Calculated properties

* WCl5 adsorbed on dried amorphous SiO2, with strained, exposed Si and 1.4 free OH per nm², coverage 0.69 per nm², intact: rev-vdW-DF2//r2SCAN+rVV10 (remark: the same calculation in r2SCAN+rVV10 missed its lab check; one small patch, and a learned potential made the glass; the surface is metastable, as it has a lower form; at best metastable, as a reacted form is lower in r2SCAN+rVV10; a bond of the surface opens) electronic adsorption energy ΔE_ads, exothermic negative -0.90 eV